Simulation summary

At the PBEsol on r2SCAN geometries level, vacancy-assisted Ge migration in HfC in Fm-3m (on Hf's site, paired with a vacancy of Hf, rich limits set by the pure elements or spontaneous vacancies, ignoring other compounds) (remark: the same calculation in r2SCAN missed its lab check; diffusion in real samples may be far faster) shows an Ea for diffusion, equilibrium cv, Hf-rich of 11.24 eV and an Ea for diffusion, equilibrium cv, C-rich of 10.02 eV.
According to r2SCAN meta-GGA, substitutional Mn on the Al site at the Σ3 (112)[1-10] symmetric tilt grain boundary of CsCl-type IrAl (one solute atom per 0.88 nm²) (remark: not checked against measurements) has a change in Griffith work of interfacial separation per solute atom (Rice-Wang, negative if embrittling), solute at the energetically preferred site on either fracture surface of 0.42 eV, a work of separation with solute minus that without, per area (solute at the most stable site of either fracture surface) of 0.08 J/m^2 and a segregation energy at the free surface for the solute in its preferred site on either fracture surface, zero at a substitutional site in bulk IrAl (negative = segregates) of 0.36 eV.
At the RPBE on rescaled r2SCAN geometries level, Br bound to the Ti vacancy in TiSi in Pnma (Br next to 4 Si and 4 Ti, host Si displaced off the lattice sites, including the vacancy's formation, Br taken from HBr with release of H2, removed Ti referred to the pure element) (remark: not checked against measurements) shows a solution energy without ZPE correction of 5.68 eV and a solution energy E_sol with r²SCAN ZPE of 5.69 eV.
According to r2SCAN+rVV10, a TiN(001)/P4mm-PbZr0.5Ti0.5O3(001)/TiN(001) capacitor under short-circuit boundary conditions (16 cation planes thick, ending in (Zr,Ti)O2 below and PbO above, ordered alloy, rock-salt TiN strained to fit the film, abrupt single-domain model) (remark: not checked against measurements) has a lower principal value of the electrode's lattice-mismatch strain when fitted to the film (positive if stretched) of -5.5 % and a higher principal epitaxial strain of the electrode on the film (tensile positive) of -5.5 %.
At the PBEsol on HSE06 geometries level, interstitial Ir in 4H-SiC in P63mc (4H polytype, charge +2, spin 1/2, about Cs symmetry, nucleus: Si with 4 C at 1.77 to 2.05 Å and 1 Ir at 2.20 Å, 2.2 Å from the atom with the most spin, mean of 2 alike) (remark: this charge is never the stable one; sensitive to the k-mesh) shows a Voronoi spin population of the atom of 0.040 electrons.
At the r2SCAN+rVV10 level, an unsupported (-111) nanosheet comprising 6 cationic layers of m-ZrO2 (P21/c) (with 2 H2O taken up on each face, doped with 2 N for O and 1 O vacancy per 44 Å² cell, dopants in the outermost cation layer) (remark: not checked against measurements; sensitive to the arrangement of H; the k-mesh can miss a band edge) shows an ionization energy of the surface near the dopants of 5.69 eV, an ionisation energy of the far face of 6.53 eV, a surface electron affinity on the side of the slab closer to the dopants of 1.58 eV, an electron affinity χ on the far side of the film of 2.42 eV and a theoretical Eg (counting any surface states) of 4.11 eV.
According to HSE06 hybrid DFT, Ca replacing Sc (Ca_Sc) in bixbyite Sc2O3 (on the 8a site with 6 O neighbours at a mean 2.12 Å) (remark: a charge may not be stable; the host's gap may be too narrow; not checked against measurements) has a (2+/1+) level relative to the valence band maximum of 0.28 eV and a (2+/1+) level's depth below the conduction band minimum of 5.43 eV.
At the HISS level, tin substituting for gallium near the interface of amorphous SiO2 on amorphous InGaZnO4, model 2 (2.5 Å into the amorphous InGaZnO4 from interface 1, at a site bonded to 4 O) (remark: one site in one model; shallow levels aren't counted; includes a wider rearrangement of the stack) shows a stable charge state across the a-InGaZnO4 band gap of 1 e.
According to r2SCAN+rVV10, the reaction Si-H + HBr → Si-Br + H2 of one molecule with one Si-H bond in hydrogenated amorphous silicon carbide (a-SiC:H, 42 at.% H, Si40C44H60 cell) (at one 1.48 Å bond picked as typical, with the attacked Si bonded to 1 H, 1 C and 2 Si, and the leaving H to 1 Si, in the product) (remark: the glass is a bond-switching model) has a Si–Br distance (attacked atom to the molecule's Br) of 2.28 Å.
At the harmonic transition-state theory on rev-vdW-DF2 level, hydrogen transfer from SiH2Cl* to the Sc/Si-terminated ScSi(010) surface (c < a < b axis convention) to give SiHCl* and H* (remark: this method missed its lab check on barriers; a pose with a barely broken bond is lower; the barrier may be far too high, as the top wasn't joined to the reactant; no saddle, as the path falls straight to the products) shows a log10 of the site-normalized backward rate constant in s⁻¹ at unit coverages, 300 °C of 9.9.
At the r2SCAN meta-GGA level, an O atom (bonded to 3 In and 1 Ga; 2.74 Å from the defect) at an O vacancy holding one H (charge +1; as H on metal; the missing O was bonded to 4 In; nearest metals In at 2.0 Å, In at 2.2 Å, In at 2.3 Å, In at 2.6 Å and In at 3.6 Å) in a-InGaO (In:Ga = 2:1) (remark: not checked against measurements; a learned potential made the glass; without the cell's charged background, about 0.2 eV higher per unit of positive charge; with the core hole its sign may differ) shows an O 1s binding energy shift without final-state effects, relative to the O average in the defect-free film of 0.00 eV and a change in the atom's initial-state O 1s binding energy on introducing the defect of 0.19 eV.
At the r2SCAN+rVV10 on rev-vdW-DF2 geometries level, an ordered monolayer of the carboxylic acid C7H6O2 (R-COOH → RCOO* + ½ H2, R = phenyl) on bare Pd(111) surface (4.36 molecules per nm², 2 per cell) (remark: not checked against measurements; r2SCAN+rVV10's magnetism here may be an artefact) shows a per-molecule reaction energy ΔEr (from the uncoated surface and gaseous reactant, ΔEr < 0 favorable) of -0.79 eV and a work function of the unfunctionalized surface of 5.34 eV.
At the r2SCAN + T-matrix and Boltzmann transport level, Mn replacing Ga (Mn_Ga) in GaN (charge +2, 2 unpaired electrons, no free-carrier scattering, 1e20 defects/cm³, averaged over directions) (remark: this method missed its lab check on dopants that give free carriers; the defect's scattering is probably a little low; leaves out scattering by the defect's spin or reorientation; the change in the bonds probably reaches beyond the atoms calculated) shows a κ_lat at 300 K with the defect modeled as a pure force-constant perturbation of 160 W/(m·K).
At the PBEsol ΔSCF on r2SCAN+rVV10 geometries level, a C atom (in C2H5; bonded to 3 H and C) of reacted AlEt3 (split into C4H11AlO (with OH from the slab, with no bond to the surface) and C2H5 (on Si)) on Si0.5Ge0.5(100), with OH on each dimer's Si and H on its Ge, on alternate sides of the row (coverage 0.82 per nm²) (remark: not checked against measurements; one random arrangement of the alloy; other products may be lower) shows a C 1s XPS chemical shift vs. C bonded to 3 H and one C in gaseous triethylaluminium of -1.28 eV.
At the r2SCAN meta-GGA level, an O atom (bonded to 3 Ga; 3.17 Å from the defect) at interstitial H (charge +1; as a hydroxyl; nearest metals Ga at 2.5 Å, Ga at 2.6 Å, Ga at 2.8 Å, Ga at 2.9 Å and In at 3.1 Å) in a-InGaO (In:Ga = 1:2) (remark: such values missed their lab check; a learned potential made the glass; includes a lasting rearrangement of the glass) shows a nuclear quadrupole coupling constant C_Q of ¹⁷O of 5.94 MHz and an EFG asymmetry parameter η of 0.50.
According to HSE06 ΔSCF on r2SCAN+rVV10 geometries, an N atom (in C8H20N2OTa; bonded to C and Ta, and to Hf of the surface) of the adsorbed product of the step O-Ta(NtBu)(NEt2)2* + H2O → O-Ta(NtBu)(NEt2)(OH)* + HNEt2 (earlier: Ta(NtBu)(NEt2)3 binds at O-H and loses NEt2 as HNEt2) on hydroxylated (-111) face of monoclinic-phase HfO2 bearing 2.3 terminal and 2.3 bridging OH groups per square nanometer (coverage 0.76 per nm²) (remark: not checked against measurements; the product may have lower forms) has a core-level N 1s binding-energy shift (relative to N bonded to C and Ta in gaseous Ta(NtBu)(NEt2)3) of -0.03 eV.